{"formula": "3C-SiC", "case": "B substituting for C next to N substituting for C, most stable configuration of each charge state", "xc": "DD-r2SCAN", "remark": "not checked against measurements", "relaxation volume at charge +1, Fermi level at the top of the valence band [Å³]": 1.9, "relaxation volume ΔV_rel of the +1 charge state, Fermi energy at the conduction band edge [Å³]": 1.6, "(dE_f/dε_∥)_min over orientations, (001) biaxial strain, tension positive, q = +1, E_F = E_VBM [meV/%]": -64, "upper bound over defect orientations of the formation energy change per unit tensile biaxial strain in the (001) plane, charge +1, Fermi level at VBM [meV/%]": 14, "strain derivative of the defect formation energy for uniaxial stress along [110] (tensile strain positive), charge state +1, E_F at the VBM, minimum over defect orientations [meV/%]": -35, "formation energy change per unit tensile strain under [110] uniaxial stress, highest value over orientations, q = +1, E_F at the valence band maximum [meV/%]": 50}